Calculated properties

According to r²SCAN+rVV10, half-Heusler ThPtSn(100) has a surface energy of 1.49 J/m2.